DFT results

- the third transition state in the aqueous cleavage of the Ti-O bond of TiF3-OTi(OH)3 (a cluster model of TiO2) by HF, 3 further explicit waters, etchant at 1 mol/L, a path on which the metal first binds the new group; at this point: Ti-O breaks: B3LYP-D4/C-PCM Ti-O distance (bond to the leaving group) 2.992 Å, magnitude of the imaginary frequency 87 cm-1
- first transition state in the aqueous cleavage of the Ti-O bond of Ti(OH)3-OSi(OH)3 (a cluster model of a silicate of Ti) by H2O2 (keeping its O-O bond), 3 further explicit waters, etchant at 1 mol/L, a path on which the metal first binds the new group; at this point: Ti-O forms: B3LYP-D4/C-PCM Ti-O distance (bond to the leaving group) 1.813 Å, magnitude of the imaginary frequency 57 cm-1